GaFeN₈ (#2) was studied in r²SCAN (remark: doubtful: two programs disagree under PBEsol), where its energy of mixing ΔE_mix (reference states: FeN₄ and GaN₄, both in space group P1̄) equals 128.0 meV per atom.